Formula  System  Functional  Remark  Length of the Al–O bond [Å]  Aluminum–oxygen bond distance to the adsorbate [Å]
bare, unpassivated (0001) surface of the α polymorph of Al2O3  surface Al atom (bonded to 3 O, and to O of the adsorbate; 0.3 Å above the adsorbate-free surface's top heavy atom) beside intact adsorbed acetic acid, coverage 0.73 per nm²  r2SCAN+rVV10  at best metastable, as a reacted form is lower  1.72  1.87